hexagonal Hf2GeP in P6_3/mmc, #194 was studied in PBEsol, where its E_form equals -0.99 eV per atom.

orthorhombic CH2N2 in Fdd2, #43 was studied in PBEsol, where its net magnetization equals 0.00 Bohr magnetons per atom.